At the r2SCAN+rVV10 level, the 180° DW on (10-10) in wurtzite-type Al0.926Sc0.037Y0.037N (zigzag-type IDB*, one random solid-solution snapshot, N = 216 sites) shows a mean bond length d_av of Al away from the domain wall of 1.897 Å, a mean bond length d_av of Sc away from the domain wall of 2.057 Å, a mean bond length d_av of Y away from the domain wall of 2.175 Å, an avg. Al bond length, DW region of 1.892 Å, an avg. Sc bond length, DW region of 2.070 Å and an avg. Y bond length, DW region of 2.176 Å.
At the r2SCAN+rVV10 level, the 180° DW on (10-10) in wurtzite-type AlN (IDB* (zigzag) inversion domain wall, biaxial strain +2% normal to the polar axis) shows a mean bond length d_av of Al away from the domain wall of 1.908 Å, an avg. Al bond length, DW region of 1.904 Å and a mean bond length l_av of Al at the top of the barrier to domain-wall motion of 1.919 Å.
At the r2SCAN+rVV10 level, a rutile TiO2 supercell (16 formula units) containing 1 oxygen vacancy and 2 Al substituting for Ti (coherent epitaxial (110) film on SnO2, most stable of the arrangements tested, P1 structure) (remark: not checked against measurements; the rutile cell can't hold a distortion that may lower it; for one orientation of the dopants) shows an average Al–ligand bond length of 1.947 Å, a minimum Al bond distance d_min of 1.905 Å, an effective coordination number of Al of 5.8, a maximum atomic displacement of Al relative to its ideal position of 0.13 Å, an average Ti–ligand bond length of 1.914 Å and a minimum Ti bond distance d_min of 1.749 Å.
According to r2SCAN+rVV10, rutile-phase TiO2 containing 4 Al and 4 Ta in place of Ti atoms per 8 formula units (most stable of the configurations tested, unstressed P-421m structure) (remark: not checked against measurements) has an average Al–ligand bond length of 1.920 Å, a minimum Al bond distance d_min of 1.898 Å, an effective coordination number of Al of 6, a maximum atomic displacement of Al relative to its ideal position of 0.00 Å, an average Ta–ligand bond length of 1.974 Å and a minimum Ta bond distance d_min of 1.913 Å.
According to r2SCAN+rVV10, the 180° domain wall on (21-30) in wurtzite Al0.750Sc0.250N (an IDB* with a kink every 2½ cells, whose step moves those kinks, one random arrangement of 216 sites) has a mean bond length d_av of Al away from the domain wall of 1.906 Å, a mean bond length d_av of Sc away from the domain wall of 2.063 Å, an avg. Al bond length, DW region of 1.903 Å and an avg. Sc bond length, DW region of 2.057 Å.
According to r2SCAN+rVV10, the 180° DW on (21-30) in wurtzite-type Al0.833Ga0.167N (array of kinks spaced 2.5 cells apart on an IDB*, wall moves as the kinks move, one random distribution of the atoms over 216 sites) has a mean bond length d_av of Al away from the domain wall of 1.890 Å, a mean bond length d_av of Ga away from the domain wall of 1.940 Å, an avg. Al bond length, DW region of 1.884 Å and an avg. Ga bond length, DW region of 1.934 Å.
According to r2SCAN+rVV10, the 180° domain wall on (10-10) in wurtzite Al0.500Sc0.250Y0.250N (the zigzag inversion boundary IDB*, one random arrangement of 216 sites) has a mean bond length d_av of Al away from the domain wall of 1.935 Å, a mean bond length d_av of Sc away from the domain wall of 2.109 Å, a mean bond length d_av of Y away from the domain wall of 2.277 Å, an avg. Al bond length, DW region of 1.930 Å, an avg. Sc bond length, DW region of 2.119 Å and an avg. Y bond length, DW region of 2.268 Å.
According to r2SCAN+rVV10, the 180° DW on (10-10) in wurtzite-type Al0.833Y0.167N (zigzag-type IDB*, one random solid-solution snapshot, N = 216 sites) has a mean bond length d_av of Al away from the domain wall of 1.912 Å, a mean bond length d_av of Y away from the domain wall of 2.251 Å, an avg. Al bond length, DW region of 1.905 Å and an avg. Y bond length, DW region of 2.254 Å.
According to r2SCAN+rVV10, a rutile TiO2 supercell (8 formula units) containing 1 oxygen vacancy and 2 Al substituting for Ti (most stable candidate in the search, +1% biaxially strained (100) layer with P1 symmetry) (remark: not checked against measurements) has an average Al–ligand bond length of 1.879 Å, a minimum Al bond distance d_min of 1.786 Å, an effective coordination number of Al of 5.4, a maximum atomic displacement of Al relative to its ideal position of 0.29 Å, an average Ti–ligand bond length of 1.931 Å and a minimum Ti bond distance d_min of 1.755 Å.
At the r2SCAN+rVV10 level, the 180° DW on (11-20) in wurtzite-type Al0.917Sc0.042B0.042N (armchair inversion domain boundary, single random configuration of 240 sites) shows a mean bond length d_av of Al away from the domain wall of 1.890 Å, a mean bond length d_av of Sc away from the domain wall of 2.049 Å, a mean bond length d_av of B away from the domain wall of 1.665 Å, an avg. Al bond length, DW region of 1.883 Å, an avg. Sc bond length, DW region of 2.054 Å and an avg. B bond length, DW region of 1.659 Å.
According to r2SCAN+rVV10, α-PbO2-structured TiO2 with 2 Al replacing Ti and 1 vacant O site for every 12 formula units (most favorable arrangement found, P1 symmetry, no external stress) (remark: not checked against measurements; the α-PbO2-type cell's phonons weren't tested) has an average Al–ligand bond length of 1.906 Å, an effective coordination number of Al of 5.9, an average Ti–ligand bond length of 1.922 Å and an effective coordination number of Ti of 5.2.
At the r2SCAN+rVV10 level, the 180° DW on (10-10) in wurtzite-type Al0.750Gd0.250N (zigzag-type IDB*, one random solid-solution snapshot, N = 216 sites) shows a mean bond length d_av of Al away from the domain wall of 1.925 Å, a mean bond length d_av of Gd away from the domain wall of 2.285 Å, an avg. Al bond length, DW region of 1.914 Å and an avg. Gd bond length, DW region of 2.307 Å.